{"formula": "Cd2SSe(11-20) slab", "sg": "P3m1", "case": "6.4 Å thin film", "xc": "PBE+D3(BJ)", "ionization potential [eV]": 5.94}
{"formula": "AlLiF4(110) slab", "sg": "P-43m", "case": "5.9 Å thin film", "xc": "PBEsol", "ionization potential [eV]": 9.88}
{"formula": "PtTeSe", "case": "sheet", "xc": "PBEsol", "remark": "doubtful", "ionization potential [eV]": 4.87}
{"formula": "AgCuS", "sg": "Cmcm", "case": "(010) surface, 6.7 Å film", "xc": "LDA", "ionization potential [eV]": 5.09}